First-principles data

## BC8 Ge, (110) facet, 4.9-Å-thick slab passivated with hydrogen
GGA-PBEsol results
surface energy relative to the bulk and H2 molecules: 0.372 J/m²

## diamond cubic Si, (110) facet, 17.4-Å-thick slab passivated with hydrogen
GGA-PBE results
surface energy relative to the bulk and H2 molecules: 0.144 J/m²

## ordered Si0.5Ge0.5 (space group P-6m2), (11-20) facet, 5.9-Å-thick slab passivated with hydrogen
r²SCAN results
surface energy relative to the bulk and H2 molecules: 0.237 J/m²

## 2H-SiC (space group P63mc), (10-10) surface, 5.3 Å film, hydrogen-capped
PET-OMat-S (machine-learned potential) results
surface energy relative to the bulk and H2 molecules: -0.158 J/m²

## SnGe (space group P-6m2), (0001) surface, 7.2 Å film, hydrogen-capped
PET-OMAD-S (machine-learned potential) results
surface energy relative to the bulk and H2 molecules: 0.430 J/m²